AlCOSc (space group R-3m, rhombohedral), temperature: 300, bands: hse06, carriers: holes, doping: 19 / r2SCAN's bands fitted to HSE06's (with spin-orbit coupling) / energy gap Eg of the band structure used, at the HSE06+SOC level: 1.19 eV
SbScSe3 (space group R3m, rhombohedral), temperature: 600, bands: hse06, carriers: electrons, doping: 19 / r2SCAN's bands fitted to HSE06's (with spin-orbit coupling) / energy gap Eg of the band structure used, at the HSE06+SOC level: 0.98 eV